Simulation summary

PBEsol on HSE06 geometries predicts that a complex of a B atom occupying a C lattice site and F in an interstitial position (B_C–F_i) in 4H-SiC (4H polytype, charge -1, spin 1/2, on the quasi-cubic site of C, about Cs symmetry, nucleus: Si with 3 C at 1.88 to 1.90 Å and 1 B at 1.91 Å, 1.91 Å from the atom with the most spin) (remark: this charge is never the stable one) has a net spin within the atom's Voronoi cell of 0.054 electrons.
r2SCAN on HSE06 geometries gives a complex of a Na atom occupying a Mg lattice site and H in an interstitial position (Na_Mg–H_i) in magnesium oxide (MgO) (charge -1, spin 1/2, about C3v symmetry, nucleus: Mg with 1 H at 1.86 Å and 6 O at 2.09 to 2.19 Å, 1.86 Å from the atom with the most spin, mean of 3 alike) (remark: this charge is never the stable one) a net spin within the atom's Voronoi cell of 0.000 electrons.
HSE06 gives Si on Al's site next to interstitial N in wurtzite AlN in P63mc (charge -1, spin 1/2, about C1 symmetry, nucleus: Si with 4 N at 1.71 to 1.85 Å, part of the defect and with the most spin) (remark: this charge is never the stable one) a net spin within the atom's Voronoi cell of 0.318 electrons, a s-projected spin magnetization within the atom's PAW sphere of 0.036 electrons, an atomic p spin population ρp (PAW sphere) of 0.072 electrons and a d contribution to the site's PAW-sphere spin magnetisation of 0.035 electrons.
HSE06 gives Sn on Ga's site next to Zn on Ga's site in beta-Ga2O3 in C2/m (charge +1, spin 1/2, on the Ga site with 4 O at a mean 1.84 Å and the Ga site with 6 O at a mean 2.00 Å, about Cs symmetry, nucleus: Sn with 6 O at 2.01 to 2.10 Å, part of the defect, 3.73 Å from the atom with the most spin) a net spin within the atom's Voronoi cell of 0.000 electrons.